## LiNbO3-type ZnTiO3 [R3c], W substituting for Zn, 1 in 8
DFT (r2SCAN) results
unit cell dimension a: 5.102 angstrom
c-axis length: 13.80 angstrom
average distance from the impurity site to the 6 nearest atoms: 2.079 angstrom
atomic volume change ΔΩ/Ω_0: 0.675 %